PET-MAD-S 1.6 (machine-learned potential) predicts that cubic BaN3Sc (Pm-3m) has an elastic constant C11 of 232.8 GPa, an elastic constant C12 of 35.07 GPa, an elastic constant C44 of -8.74 GPa and a highest zone-centre vibration of the computed cell of 546.1 cm⁻¹.
SevenNet-0 (machine-learned potential) gives cubic OPb3Sn (Pm-3m) an elastic constant C11 of 69.93 GPa, an elastic constant C12 of 34.94 GPa, an elastic constant C44 of -2.48 GPa and a highest zone-centre vibration of the computed cell of 50.57 cm⁻¹.
PBEsol predicts that tetragonal Co3Pt (I4/mmm) has an elastic constant C11 of 321.1 GPa, an elastic constant C12 of 206.3 GPa, an elastic constant C13 of 194.6 GPa, an elastic constant C33 of 345.6 GPa, an elastic constant C44 of 149.2 GPa and a Poisson's ratio (Hill average) of 0.305.
PET-OMat-S (machine-learned potential) predicts that trigonal Au3CuIn (P3m1) has an elastic constant C11 of 92.53 GPa, an elastic constant C12 of 120.2 GPa, an elastic constant C13 of 74.74 GPa, an elastic constant C33 of 130.5 GPa and an elastic constant C44 of -6.40 GPa.
PET-OMAD-S (machine-learned potential) gives hexagonal BaCaSi4 (P6/mmm) (1 + 1 superlattice) an elastic constant C11 of 70.52 GPa, an elastic constant C12 of 76.00 GPa, an elastic constant C13 of 26.37 GPa, an elastic constant C33 of 91.29 GPa and an elastic constant C44 of 40.85 GPa.
SevenNet-l3i5 (machine-learned potential) predicts that tetragonal GeMoSiTaTi2 (P4mm) (1 + 1 superlattice) has an elastic constant C11 of 201.8 GPa, an elastic constant C12 of 213.6 GPa, an elastic constant C13 of 127.5 GPa, an elastic constant C33 of 261.8 GPa, an elastic constant C44 of 40.41 GPa and a highest zone-centre vibration of the computed cell of 376.9 cm⁻¹.
PET-OMat-S (machine-learned potential) predicts that tetragonal indium (I4/mmm) (remark: doubtful) has an elastic constant C11 of 43.34 GPa, an elastic constant C12 of 35.17 GPa, an elastic constant C13 of 35.26 GPa, an elastic constant C33 of 43.41 GPa and an elastic constant C44 of -0.17 GPa. In the lab, it shows a C11 of 45.35 GPa (tetragonal, single crystal, 300 K, adiabatic), a C12 of 39.5 GPa (single crystal, 293 K), a C13 of 41.51 GPa (tetragonal, single crystal, 300 K, adiabatic), a C33 of 44.4 GPa (single crystal, 293 K) and a C44 of 6.6 GPa (tetragonal).
SevenNet-l3i5 (machine-learned potential) predicts that tetragonal MnZnZr2 (P4/mmm) has an elastic constant C11 of 209.7 GPa, an elastic constant C12 of 126.0 GPa, an elastic constant C13 of 130.5 GPa, an elastic constant C33 of 185.8 GPa, an elastic constant C44 of -5.71 GPa and a highest zone-centre vibration of the computed cell of 214.8 cm⁻¹.
PET-OMat-S (machine-learned potential) predicts that rhombohedral Ba2CoGe (R3m) has an elastic constant C11 of 41.30 GPa, an elastic constant C12 of 17.96 GPa, an elastic constant C13 of 0.35 GPa, an elastic constant C33 of 0.56 GPa, an elastic constant C44 of -0.02 GPa and a highest zone-centre vibration of the computed cell of 196.5 cm⁻¹.
SevenNet-l3i5 (machine-learned potential) predicts that trigonal Au4BiIn4Sn (P3m1) (1 + 1 superlattice) has an elastic constant C11 of 53.81 GPa, an elastic constant C12 of 64.36 GPa, an elastic constant C13 of 43.02 GPa, an elastic constant C33 of 55.51 GPa and an elastic constant C44 of 6.65 GPa.
MACE-MPA-0 (machine-learned potential) gives tetragonal AgHgPd2 (P4/mmm) an elastic constant C11 of 101.0 GPa, an elastic constant C12 of 118.8 GPa, an elastic constant C13 of 100.9 GPa, an elastic constant C33 of 132.7 GPa, an elastic constant C44 of 61.91 GPa and a highest zone-centre vibration of the computed cell of 146.5 cm⁻¹.
EAM (force field) predicts that cubic Al2Ni (Fm-3m) has an elastic constant C11 of 122.0 GPa, an elastic constant C12 of 81.51 GPa and an elastic constant C44 of -4.33 GPa.